[r²SCAN molecular dynamics] Si(111) with one chemisorbed fluorine atom on every atop site, recoil ejection of SiF from the surface, kick along the outward normal to the group SiF as a whole, which has 3 Si-Si bonds to the surface and whose Si lies 1.61 Å below the highest atom, 1.15 nm² cell at 0 K, one trajectory after a recoil of 7.628 eV: restoring force on the SiF group at t = 9.45 fs = 3.39 eV/Å, restoring force on the SiF group at t = 20.08 fs = 4.55 eV/Å, restoring force on the SiF group at t = 33.76 fs = 2.21 eV/Å, restoring force on the SiF group at t = 50.28 fs = 0.81 eV/Å, restoring force on the SiF group at t = 68.81 fs = 0.91 eV/Å, restoring force on the SiF group at t = 91.69 fs = 0.43 eV/Å